Q: What does PBEsol give for a neutral Ir-on-Zn antisite in Y2Ir3Zn in R-3m (24-atom cell)?
A: The electronic density of states near the Fermi level (within about 0.4 eV) is 0.680 states/eV per atom.

Q: What does HSE06 give for a MnPdTe4(010) slab in C2/m (6.0 Å film)?
A: The computed VBM–CBM gap is 0.00 eV.

Task: estimate the rVV10 result for a 2D slab of β-As2Te3 in R-3m (2 layers).
Answer: direction-averaged hole mass m_h (harmonic mean) 0.172 m₀

Task: estimate the PBEsol result for Zn_{Mg} in CaMgIn in I4/mmm (1 in 10).
Answer: ΔE_sub 0.03 eV

Q: What does WC give for a (001)-oriented film of La3RhSe2 (about 9 Å thick (on the ordered crystal's own axes))?
A: The electronic density of states near the Fermi level (within about 0.2 eV) is 0.805 states/eV per atom.

Task: estimate the r2SCAN result for Fe5Co2Ni5 in C2/m.
Answer: total magnetic moment per atom 1.79 μ_B/atom

Q: What does r2SCAN+rVV10 give for the (11-20) surface of RbKZn2P2 in P-3m1 (4.0 Å film)?
A: The surface energy γ is 0.57 J/m^2.

Task: estimate the r2SCAN result for K2LiScCl6 in I4/m (remark: doubtful).
Answer: direction-averaged hole mass m_h (harmonic mean) 1.915 m₀